Computed values

Compound; Symmetry; System; Theory; Remark; Result
UOs3B2; P6/mmm; -; PBEsol; -; "spin polarization near the Fermi level 22.86 %; maximum atom-resolved spin moment 1.133 Bohr magnetons"
Heusler TiCo2Al; Fm-3m; Rh substituting for Co, 1 in 16; r2SCAN+rVV10; doubtful: the average over energy may be far from the value at the Fermi level itself, and can even change the other way; spin polarization near the Fermi level 84.91 %
PrNiGe2; Cmcm; -; optPBE-vdW; -; "spin polarization near the Fermi level 82.38 %; maximum atom-resolved spin moment 1.930 Bohr magnetons"
HfFePtAl; F-43m; (110) surface, 6.6 Å film; r²SCAN; -; "spin polarization near the Fermi level -29.56 %; maximum atom-resolved spin moment 2.689 Bohr magnetons"
Ti3Sn; I4/mmm; vanadium replacing Ti (site 1 of 2), 1 out of 27; r²SCAN; -; "spin polarization near the Fermi level 11.14 %; net spin magnetic moment per cell 1.678 Bohr magnetons; maximum atom-resolved spin moment 2.211 Bohr magnetons"
MnAl6Si2; P-62m; (10-10) facet, 5.9 Å slab; HSE12s; doubtful; spin polarization near the Fermi level 2.51 %
Co2Cu2Ag3Al; P4mm; -; LDA; doubtful; spin polarization near the Fermi level -37.17 %
EuCd2Sb2; P-3m1; (0001) facet, 22.3 Å slab; r²SCAN; -; "spin polarization near the Fermi level 96.48 %; maximum atom-resolved spin moment 6.576 Bohr magnetons"